DFT results

When Ti<sub>3</sub>Ir<sub>2</sub>NiInAl<sub>2</sub> (Amm2) is calculated with r2SCAN, the unit-cell edge length a is 3.045 Å, the b is 12.51 Å, the cell parameter along the c axis is 7.230 Å, the D<sub>calc</sub> is 9.113 g/cc, the average nearest-neighbor distance is 2.529 Å and the closest atom–atom distance is 2.396 Å.
When lithium hexafluorogermanate (P4<sub>2</sub>/mnm) is calculated with r2SCAN, the unit-cell edge length a is 4.559 Å and the cell parameter along the c axis is 8.757 Å.
When S-site O in vysotskite (palladium sulfide) (P4<sub>2</sub>/m) (substitution level 1/16) is calculated with r2SCAN, the unit-cell edge length a is 6.424 Å, the cell parameter along the c axis is 6.585 Å, the average distance from the dopant site to its 4 nearest neighbors is 2.190 Å and the relative variation of the volume per atom is -2.305 %.
When C-site B (site 1 of 2) in Hf<sub>5</sub>C<sub>4</sub>O (C2/m) (substitution level 1/12) is calculated with r2SCAN, the unit-cell edge length a is 10.83 Å, the b is 3.274 Å, the cell parameter along the c axis is 8.019 Å, the average distance from the dopant site to its 6 nearest neighbors is 2.319 Å and the relative variation of the volume per atom is 0.802 %.
We ran r2SCAN on Sn-site Mo in CZTSe (I-42m) (substitution level 1/5) and found that its unit-cell edge length a is 5.677 Å, its cell parameter along the c axis is 11.36 Å, its average distance from the dopant site to its 4 nearest neighbors is 2.454 Å and its relative variation of the volume per atom is -0.982 %.
When Ni substituting for V in A15 V3Si (Pm-3n) (1 in 24) is calculated with r2SCAN, the unit-cell edge length a is 4.663 Å, the average distance from the dopant site to its 14 nearest neighbors is 2.718 Å and the relative variation of the volume per atom is -0.939 %.
When In-site Hg (site 2 of 2) in TlInBr<sub>3</sub> (R3) (substitution level 1/6) is calculated with r2SCAN, the unit-cell edge length a is 7.851 Å, the cell parameter along the c axis is 20.14 Å, the average distance from the dopant site to its 6 nearest neighbors is 2.885 Å and the relative variation of the volume per atom is -2.218 %.
We ran r2SCAN on vanadium-site Mn (site 1 of 3) in V<sub>6</sub>MoRu (P4/mmm) (substitution level 1/24) and found that its unit-cell edge length a is 4.222 Å, its cell parameter along the c axis is 5.995 Å, its average distance from the dopant site to its 8 nearest neighbors is 2.555 Å and its relative variation of the volume per atom is -0.608 %.